Calculated properties

r2SCAN+U gives CrMgO12P3Ti (R3c, no. 161) a shear modulus μ of 70.5 GPa, a modulus of elasticity in tension of 182 GPa, a Poisson's ratio (μ) of 0.29, a ρ_calc of 3.17 g/cm³, a bulk modulus B of 140 GPa and a universal anisotropy factor A_U of 0.06.

r2SCAN gives InLa2Sn8 (P4/mmm, no. 123) an electron occupation of the 5d subshell per lanthanum atom of 2.4, an occupied La 5d band center relative to the Fermi level of -2.64 eV, an electron occupation of the 4f subshell per lanthanum atom of 0.2, an occupied La 4f band center relative to the Fermi level of -1.30 eV, an electron occupation of the 5s subshell per indium atom of 1.4 and an occupied In 5s band center relative to the Fermi level of -4.44 eV.

r2SCAN gives Ca3Ga9Zn2 (Immm, no. 71) a Drude plasma frequency of 4.80 eV, a root-mean-square Fermi velocity of 7.42 ×10⁵ m/s, a ρλ of 16.9 ×10⁻¹⁶ Ω m², a ħω_p,min of 4.49 eV, a max. plasma freq. of 5.07 eV and a resistivity scaling figure of merit ρλ for the best axis of 14.8 ×10⁻¹⁶ Ω m².

r2SCAN gives N4OY5 (Immm, no. 71) an imaginary part of the interband dielectric function at 3 eV of 2.7 and an imaginary part of the interband dielectric function at 5 eV of 3.7.

r2SCAN gives HfMn4Mo (F-43m, no. 216) an imaginary part of the interband dielectric function at 3 eV of 19 and an imaginary part of the interband dielectric function at 5 eV of 11.

r2SCAN predicts that Co7Fe (Immm, no. 71) has a reflectivity at 450 nm of 54 %, a reflectivity at 550 nm of 48 %, a reflectivity at 633 nm of 45 % and a reflectivity at 650 nm of 47 %.

r2SCAN predicts that FeGe4La2Mn3 (P-4m2, no. 115) has a Bader volume averaged over La sites of 22.2 Å3, a Bader volume averaged over Mn sites of 14.4 Å3, a Bader volume averaged over Fe sites of 15.0 Å3 and a Bader volume averaged over Ge sites of 22.9 Å3.

r2SCAN gives F6OsSr (P-1, no. 2) a ΔE_f of -2.79 eV atom⁻¹.

r2SCAN gives Ga2MnSc8 (Immm, no. 71) a minimum scandium–gallium bond distance d_min of 2.88 Å, a minimum scandium–manganese bond distance d_min of 2.97 Å and a smallest scandium–scandium separation d_min of 3.01 Å.

r2SCAN+rVV10 gives C13H14N2 (P-1, no. 2) a computed band gap of 3.13 eV.

r2SCAN predicts that Ga3Sc2Sn3 (Pmmm, no. 47) has an imaginary part of the interband dielectric function at 3 eV of 16 and an imaginary part of the interband dielectric function at 5 eV of 7.6.

r2SCAN predicts that Cu2GeS3 (copper germanium sulphide) (Imm2, no. 44) has a real part of the dielectric function at 633 nm of 8.7 and an ε_2 at 633 nm of 5.1.